Computed values

## Ba2InBi2F [P212121], (012) surface
r2SCAN+rVV10 results
E_vac − E_VBM: 3.77 eV

## pyrite-type RhSe2
r2SCAN meta-GGA results
magnetic moment per atom: 0.00 Bohr magnetons per atom